Computed values

Compound & Space group & Method & Electron Frohlich coupling & Electron polaron binding [meV] & Electron polaron mass [m_e] & Hole Frohlich coupling & Mean longitudinal polar phonon [meV] \\
\hline
Ba5B4O10F2 & C2/c, monoclinic & DFT (r2SCAN) & 4.40 & 191 & 2.5 & 12.5 & 40 \\